Simulation summary

Task: estimate the HSE06 hybrid DFT result for W2IrRh (I4/mmm).
Answer: density of electronic states g(E) within roughly 0.2 eV on either side of the Fermi level 0.334 states/eV per atom and average electron speed at the Fermi level 9.276 10⁵ m/s

Task: estimate the DFT-LDA result for As2Ga7P5 (R3m, #160) (remark: doubtful: it includes the strain energy of another functional's geometry).
Answer: formation energy per atom -0.38 eV/atom

Q: What does r2SCAN+rVV10 give for the Nb-Zn compound NbZn2 (P6/mmm, #191)?
A: The formation energy per atom is -0.08 eV/atom.

Task: estimate the PET-OMAD-S (machine-learned potential) result for CNNbTa (R3m, #160).
Answer: formation energy per atom -0.98 eV/atom

Task: estimate the r2SCAN meta-GGA result for Cs3PS3 (R3m, #160) (remark: doubtful).
Answer: hole effective mass mh* harmonically averaged over directions 2.388 m_0

Q: What does r2SCAN meta-GGA give for GaAl5N6 (gallium aluminum nitride) (P3m1, #156)?
A: The V/N is 10.6 Å3/atom.

Task: estimate the HSE06 hybrid DFT result for the Sc-Ag compound Sc2Ag3 (I4/mmm, #139) (under 7.5 GPa) (remark: without LO-TO splitting).
Answer: maximum zone-center phonon frequency (no LO-TO splitting) 260 cm-1

Q: What does MACE-MPA-0 (machine-learned potential) give for La2AlGaO6 (lanthanum aluminum gallium oxide) (R-3, #148) (remark: doubtful: the cell and its end members may not have kept one structure)?
A: The mixing enthalpy with respect to R-3c LaAlO3 and R-3c LaGaO3 is 3.047 meV/atom.

Task: estimate the DFT (PBEsol) result for ThCr2Si2-type LaCo2P2 (I4/mmm) (at 2 GPa).
Answer: lowest ω_opt(Γ) (< 0 if imaginary) 121.3 cm-1

Experimentally, Mg2O4Si (forsterite, olivine, Pnma) at ambient pressure has a band gap of 8.8 eV (approximate).
Task: estimate the DFT (PBEsol) result for Mg2O4Si (Cmc2_1, #36) (under 10 GPa).
Answer: calculated Eg 5.22 eV

Task: estimate the PET-OMAD-S (machine-learned potential) result for GeSi5C6 (Pmm2).
Answer: bulk modulus K 207 GPa

Q: What does PET-MAD-S 1.6 (machine-learned potential) give for C3In5N (P6_3mc, #186)?
A: The Hill-averaged shear modulus GH is 55.55 GPa, the Hill-averaged Young's modulus is 141.7 GPa, the elastic constant C11 is 199.8 GPa, the elastic constant C12 is 89.18 GPa, the elastic constant C13 is 56.20 GPa and the elastic constant C33 is 159.5 GPa.